| crystal | space group | case | functional | remark | result | measured |
|---|---|---|---|---|---|---|
| In3P2Sb | I-4m2 | neutral Sb-on-P antisite, 30-atom cell, from the pure elements | PET-OMAD-S+D3(BJ) (machine-learned potential) | - | formation energy 0.4 eV | - |
| ZrVS2Se2 | Pm | free-standing 2D crystal, 2 layers | PBE+D3(BJ) | - | mean distance to the nearest neighbour 2.459 Å; height between the outermost atoms 8.949 Å; mean spacing of the layers 5.809 Å | - |
| Ti4Ta2NbVSi8 | Cmmm | - | DFT-PBE | - | density of states within about 0.4 eV of the Fermi level 0.555 states/eV per atom; shear modulus (Hill average) 73.34 GPa; Young's modulus (Hill average) 189.2 GPa; highest zone-centre vibration of the computed cell 401.6 cm⁻¹; energy of mixing from Ti2TaVSi4 and Ti2TaNbSi4 in the Pmm2 structure 2.349 meV/atom | - |
| indium gallium zinc oxide (InGaZnO4) | R3m | substitutional F on the O site (F_{O}) (next to 3 In and 1 Zn), 1 in 16 | DFT-PBE | - | substitution energy -0.1 eV | - |
| SnPtS2Se2 | P3m1 | - | rev-vdW-DF2 | - | calculated widest gap near the Fermi level 0.375 eV; calculated gap between filled and empty levels 0.375 eV | - |
| SnSiGe2 | P-4m2 | neutral O interstitial (O_{i}), 32-atom cell, from the pure elements | MACE-MPA-0 (machine-learned potential) | - | formation energy -2.4 eV | - |
| barium hafnium zirconium sulfide (Ba4Hf3ZrS12) | P-1 | - | DFT-PBEsol | - | electron effective mass 0.27 m_e | - |
| TaWMoN3 | P3m1 | neutral Mo-on-W antisite, 24-atom cell, from the pure elements | revTPSS | doubtful: it includes the strain energy of another functional's geometry | formation energy -0.5 eV | - |
| zirconium molybdenum carbide (Zr3MoC4) | R-3m | - | rev-vdW-DF2 | doubtful: it includes the strain energy of another functional's geometry | formation energy -0.7 eV/atom | - |
| BN | - | substitutional Si on the B site (Si_{B}) in a sheet, 25% Si | revPBE+D3(BJ) | doubtful | electron affinity 3.5 eV | - |
| fluorite-type MgF2 | - | - | DFT-PBE | - | mean electronic relative permittivity 2.097; long-wavelength refractive index (mean over directions) 1.448; birefringence (extraordinary less ordinary index) 0.000 | MgF2 (P42/mnm): size of the birefringence = 0.012 (single crystal, green light, optically positive); MgF2 (rutile, P42/mnm): electronic permittivity = 1.91; MgF2 (tetragonal, P42/mnm): refractive index = 1.38 (anisotropic) |
| SnPbSi4Ge6 | Cm | (010)-oriented surface, 12.2 Å film | DFT-PBEsol | - | work function 4.7 eV | - |